First-principles data

According to PBEsol on HSE06 geometries, Y on Al's site next to interstitial N in wurtzite AlN (P63mc) (charge +2, spin 1/2, about C1 symmetry, nucleus: N with 1 N at 1.19 Å, 2 Al at 1.96 to 2.00 Å and 1 Y at 2.42 Å, part of the defect, 1.19 Å from the atom with the most spin) has a ¹⁴N isotropic hyperfine coupling constant of -0.62 MHz, a dipolar hyperfine coupling T of ¹⁴N (A∥ = A_iso + 2T) of 15.2 MHz, a ¹⁴N quadrupole coupling constant e²qQ/h of 2.69 MHz and a spin density integrated over the atom's Voronoi cell of 0.272 electrons.